Sc<sub>2</sub>Mo<sub>3</sub>GeB<sub>2</sub> [I-42m]; r2SCAN; average volume per atom 14 Å3/atom
ZnMoF<sub>5</sub> [C2/c]; r²SCAN+U; calculated density 4.44 g/cm^3; E<sub>hull</sub> (compound itself excluded from the hull) 64 meV atom⁻¹
Al<sub>3</sub>BS<sub>6</sub> [P6<sub>3</sub>]; r2SCAN; mean linear thermal expansion coefficient at 300 K within the full quasi-harmonic approximation (r2SCAN) 6.2 ppm/K; r²SCAN fraction of the positive part of CTE(300 K) compensated by modes with γ<sub>i</sub> < 0 3 %
LaMg<sub>3</sub>Pd<sub>2</sub>(11-21) [P6/mmm]; r2SCAN; work function Φ 3.3 eV